First-principles data

## titanium trialuminide (space group I4/mmm)
HISS results
DOS within ~0.4 eV of EF: 0.276 states/eV per atom

## V2W3CN4 (space group P3m1), neutral vacant nitrogen site (Va_N) (site 3 of 4), 40-atom cell
HISS results
DOS within ~0.4 eV of EF: 0.149 states/eV per atom

## LaYCo4 (space group Pmmm), nickel-on-cobalt substitution (Ni_Co) (site 2 of 2), 1 in 16
TASK results
DOS within ~0.4 eV of EF: 0.658 states/eV per atom
spin polarization near the Fermi level: -38.17 %
total magnetic moment per cell: 18.13 Bohr magnetons
largest on-site spin moment: 1.581 Bohr magnetons

## Sn3Ge7Si2 (space group C2), neutral vacant tin site (Va_Sn) (next to 3 Ge and 1 Sn), 36-atom cell
SCAN results
DOS within ~0.4 eV of EF: 0.171 states/eV per atom

## TaW5 (space group C2/m), neutral tantalum antisite on the tungsten site (Ta_W) (site 1 of 3), 36-atom cell
HSE06 hybrid DFT results
DOS within ~0.4 eV of EF: 0.314 states/eV per atom

## Y6Al2O (space group Fm-3m), germanium-on-aluminum substitution (Ge_Al), 25% Ge
DFT (PBEsol) results
DOS within ~0.4 eV of EF: 0.892 states/eV per atom

## MnFeGe (space group Cmcm)
HSE06 hybrid DFT results
DOS within ~0.4 eV of EF: 0.398 states/eV per atom
spin polarization near the Fermi level: -43.66 %
largest on-site spin moment: 3.705 Bohr magnetons

## MgSc2Pd4Sn (space group R-3m), neutral scandium antisite on the palladium site (Sc_Pd) (next to 3 Mg, 6 Pd, 4 Sc and 1 Sn), 32-atom cell
r²SCAN+SOC results
DOS within ~0.4 eV of EF: 0.485 states/eV per atom

## Ti2V2GaS8 (space group Imm2), Hf substituting for Ti, 1 in 4
MVS results
DOS within ~0.4 eV of EF: 0.384 states/eV per atom
spin polarization near the Fermi level: 14.02 %
total magnetic moment per cell: 7.423 Bohr magnetons
largest on-site spin moment: 1.491 Bohr magnetons

## In5Ga3Te8 (space group I4/mmm), neutral vacant gallium site (Va_Ga) (site 2 of 2), 32-atom cell
r²SCAN+SOC results
DOS within ~0.4 eV of EF: 0.360 states/eV per atom

## HfTi2SnS8 (space group C2/m), arsenic-on-sulfur substitution (As_S) (next to 1 Hf and 2 Ti), 1 in 32
BEEF-vdW results
DOS within ~0.4 eV of EF: 0.256 states/eV per atom

## V3Al2C (space group P4132), boron-on-carbon substitution (B_C), 1 in 4
DFT-LDA results
DOS within ~0.4 eV of EF: 0.545 states/eV per atom

## La4Ge3 (space group I-43d), neutral La vacancy, 28-atom cell
DFT (PBEsol) results
remark: doubtful
DOS within ~0.4 eV of EF: 0.732 states/eV per atom

## TiNi2Si6 (space group P-3m1), neutral vacant silicon site (Va_Si) (next to 1 Ni, 3 Si and 3 Ti), 36-atom cell
DFT (PBEsol) results
DOS within ~0.4 eV of EF: 0.340 states/eV per atom

## AgCu2 (space group Fd-3m), neutral vacant silver site (Va_Ag), 24-atom cell
DFT (PBEsol) results
DOS within ~0.4 eV of EF: 0.313 states/eV per atom

## FeCoPt2 (space group Cm), neutral vacant platinum site (Va_Pt) (next to 4 Co, 3 Fe and 5 Pt), 36-atom cell
DFT (PBEsol) results
DOS within ~0.4 eV of EF: 1.018 states/eV per atom
spin polarization near the Fermi level: -47.99 %
total magnetic moment per cell: 49.03 Bohr magnetons
largest on-site spin moment: 2.982 Bohr magnetons

## Nb5Si3 (space group P63/mcm), Hf substituting for Nb (8-fold site), 5% Hf
r2SCAN meta-GGA results
DOS within ~0.4 eV of EF: 0.683 states/eV per atom

## Pt2Ga2Al (space group P-3m1)
r2SCAN meta-GGA results
DOS within ~0.4 eV of EF: 0.184 states/eV per atom

## PtNiAl2 (space group I-4m2)
DFT-LDA results
DOS within ~0.4 eV of EF: 0.268 states/eV per atom

## rock-salt titanium monocarbide (space group Fm-3m), rhenium-on-titanium substitution (Re_Ti), 1 in 16
r²SCAN-L results
DOS within ~0.4 eV of EF: 0.273 states/eV per atom

## Hf3Zr3Ti2N8 (space group Cm), neutral Ti vacancy (site 2 of 2), 48-atom cell
r²SCAN+D3(BJ)-ATM results
DOS within ~0.4 eV of EF: 0.311 states/eV per atom

## TaRu6Al5 (space group Cmmm), neutral Ru vacancy (next to 7 Al, 6 Ru and 1 Ta), 36-atom cell
HSEsol results
DOS within ~0.4 eV of EF: 0.442 states/eV per atom

## BaMnRhP2 (space group I-4m2), neutral phosphorus antisite on the manganese site (P_Mn), 25-atom cell
DFT (PBEsol) results
DOS within ~0.4 eV of EF: 0.579 states/eV per atom

## Ta5W2CN6 (space group P3m1), Ti substituting for W (site 2 of 2), 25% Ti
DFT (PBEsol) results
DOS within ~0.4 eV of EF: 0.302 states/eV per atom